First-principles data

| Crystal | Space group | Functional | Result |
|---|---|---|---|
| intermetallic Pd5Ag2Sn | #139 | r²SCAN | plasma frequency 3.29 eV; rms Fermi velocity 6.42 ×10⁵ m/s; resistivity times mean free path 30.9 ×10⁻¹⁶ Ω m²; lowest plasma frequency 3.26 eV; highest plasma frequency 3.35 eV; resistivity times mean free path along best axis 30.8 ×10⁻¹⁶ Ω m² |
| cesium lead fluoride (Cs3Pb4F12) | #229 | r²SCAN | states at the Fermi level per eV per atom of its element (Pb 6s) 0.29; states at the Fermi level per eV per atom of its element (Pb 6p) 0.028; states at the Fermi level per eV per atom of its element (F 2p) 0.13 |
| Cr2Ti3Nb(PO4)6 | #1 | r²SCAN+U | gap slope with pressure -18.9 meV/GPa; calculated gap slope with log volume 2.38 eV; calculated least direct gap slope with log volume 2.44 eV; log moment slope with log volume 0.24; hydrostatic bulk modulus 126 GPa |
| intermetallic Ba2Pd3PtIn4 | #115 | r²SCAN | mean Bader basin volume (Ba) 26.6 Å³; mean Bader basin volume (Pd) 25.6 Å³; mean Bader basin volume (Pt) 27.0 Å³; mean Bader basin volume (In) 22.5 Å³ |